DFT results

Q: What does r2SCAN shifted to the HSE06 gap give for strontium ruthenium hydride (Sr2RuH6) (Fm-3m)?
A: The refractive index at long wavelengths is 2.01, the electronic permittivity is 4.03, the refractive index at 589 nm is 2.06, the Abbe number is 27, the onset of direct absorption at 1 per μm is 4.17 eV and the computed onset above band gap is 0.52 eV.

Task: estimate the r²SCAN result for intermetallic SrCaAuSn (F-43m).
Answer: absorption of a small sphere in water (400 to 700 nm) 26 μm²/μm³ and absorption of a small sphere in water (700 to 1350 nm) 8.4 μm²/μm³

Q: What does r²SCAN give for intermetallic FeNi (Cm)?
A: The resistivity times mean free path along worst axis is 12.9 ×10⁻¹⁶ Ω m² and the spin polarisation of current is 78 %.

Task: estimate the r²SCAN result for Zr4Ga2CN (P-3m1).
Answer: unscreened plasma energy of free electrons 3.54 eV, least unscreened plasma energy over polarisations 2.79 eV, lowest plasmon 15.72 eV, sunlight absorbed by an opaque piece 46 %, daylight through a 10 nm film 22 % and width of hyperbolic range 0.00 eV

Q: What does r2SCAN+rVV10 give for cesium potassium thallium chloride (CsKTlCl3) (P21/m)?
A: The formation energy is -1.90 eV per atom.

Task: estimate the r²SCAN result for PdIrF6 (P-31c).
Answer: volume 12.9 Å³ per atom

Q: What does r²SCAN give for CaAg3 (P63/mmc)?
A: The formation energy is -0.17 eV per atom.

Q: What does r²SCAN give for intermetallic Zr5Fe4Zn (P4/mmm)?
A: The absorption of a small sphere in water (400 to 700 nm) is 12 μm²/μm³ and the absorption of a small sphere in water (700 to 1350 nm) is 4.6 μm²/μm³.

Task: estimate the r²SCAN result for intermetallic La2IrPd3In2 (P3m1).
Answer: interband ε2 (3 eV) 9.5 and interband ε2 (5 eV) 7.3

Task: estimate the r²SCAN result for HgPu2F7 (Cmmm).
Answer: sizes of spin moments (with spin-orbit coupling, Pu) 3.81 μB

Task: estimate the r²SCAN result for intermetallic Hf2Ga3 (P4/m).
Answer: states at Fermi level with spin-orbit coupling 0.46 per eV per atom

Q: What does r²SCAN give for chromium tin selenide (Cr5SnSe8) (Cm)?
A: The mean Bader charge (Cr) is 1.22 e, the mean Bader charge (Sn) is 0.90 e and the mean Bader charge (Se) is -0.88 e.